First-principles data

1. ZnGaSnBi3 (space group Imm2), +6.75% shear strain between [001] and [100]: SevenNet-l3i5 (machine-learned potential) elastic strain energy 2.894 meV per atom, τ_shear 0.401 GPa
2. Mg2SiO4 (space group P-3m1, No. 164), ε_[1-100] = -0.75%, uniaxial: PET-OMAD-S (machine-learned potential) elastic strain energy 0.240 meV per atom, stress along the uniaxial loading direction (positive for tension) -1.016 GPa